Computed values

## TiNaCsO3 (No. 63), Nb(Ti) center
r2SCAN with HSE06 band edges results
remark: further charges may be stable
emission linewidth at 300 K for hole capture by the 0 charge state: 0.66 eV

## Ca2Pd5Cu2In (P4/mbm)
DFT-r2SCAN results
E_form: -0.56 eV/atom

## Hg0.75Mn0.25Se (F-43m), random alloy
r2SCAN+rVV10 results
mean absolute spin magnetic moment within Mn atomic spheres: 4.25 μB

## La3TiBi5 (P63/mcm), (10-11) surface, ending in half a plane of LaBi over Bi
r2SCAN+rVV10 results
electron work function: 3.91 eV

## SrRuAsO6 (No. 162), random-alloy phase
DFT-r2SCAN results
alloy formation energy relative to the end members: 9.5 meV/atom
Ω (regular solution model): 0.171 eV per shared site
density ρ: 5.04 g/cm3
volume expansion relative to Vegard's rule: 0.3 %

## TeSeO4 (No. 9), Sb(Te) center, in the growth that favours it most
r2SCAN with HSE06 band edges results
remark: further charges may be stable
formation energy (E_F = E_g/2): 0.30 eV

## Hf2TiN2 (C2/m), dilute O solute on N's site
DFT-r2SCAN results
remark: with a chemical potential of -3.84 eV for the replaced atom
enthalpy of solution from the pure element: -5.15 eV

## C16H10AgClN2O4(10-2) slab (No. 7), outermost layer H, subsurface H and C, from the bulk band edges
DFT-HSE06 results
ionization energy: 6.21 eV

## BeKPO4 (No. 33), Cl(O) center, site 4a at 0.25 0.04 0.23
r2SCAN with HSE06 band edges results
remark: further charges may be stable
(1+/1−) thermodynamic transition level above the valence band edge: 4.53 eV
(1+/1−) thermodynamic transition level below the conduction band edge: 2.68 eV

## SnTi3(110) slab (No. 221), outermost layer half a layer of Ti, subsurface TiSn
DFT-r2SCAN results
electron work function: 3.67 eV

## Bi4Ni4Hf3 (No. 121), N(Bi) center, site 4c at 0 0.5 0, in the growth that favours it most
r2SCAN with HSE06 band edges results
remark: further charges may be stable
formation energy E_f of the defect with charge -1 for a Fermi level at the top of the valence band: 5.91 eV
formation energy E_f of the defect with charge -2 for a Fermi level at the top of the valence band: 6.08 eV
formation energy E_f of the defect with charge -3 for a Fermi level at the top of the valence band: 6.75 eV
formation energy E_f of the defect with charge -4 for a Fermi level at the top of the valence band: 7.44 eV

## BaAg2VSe3S (P1), (100) surface, ending in Ba over S
r2SCAN+rVV10 results
electron work function: 1.81 eV